{"compound": "Mn3Si", "space_group": "P63/mmc", "system": "on the lattice of Mn3Ge", "observed": "unstrained Mn3Si (Heusler type, Fm-3m): ordered moment = 2 μB (for Mn, Mn I site, approximate)", "method": "PBEsol", "density of states within about 0.2 eV of the Fermi level [states/eV per atom]": 1.244, "spin polarisation near the Fermi level [%]": 42.50, "largest spin moment on one atom [μB]": 1.491}
{"compound": "Sc3Ru3Ge2Si", "space_group": "P-62m", "method": "PBEsol", "density of states within about 0.2 eV of the Fermi level [states/eV per atom]": 0.302, "shear modulus (Hill average) [GPa]": 97.17, "Young's modulus (Hill average) [GPa]": 243.7, "elastic constant C11 [GPa]": 306.7, "elastic constant C12 [GPa]": 111.4, "elastic constant C13 [GPa]": 113.0}
{"compound": "Zr3PtGa5", "space_group": "P-62m", "method": "OFR2", "density of states within about 0.2 eV of the Fermi level [states/eV per atom]": 0.563}
{"compound": "Sr3BiO", "space_group": "Pm-3m", "method": "vdW-DF3-opt2", "density of states within about 0.2 eV of the Fermi level [states/eV per atom]": 0.565}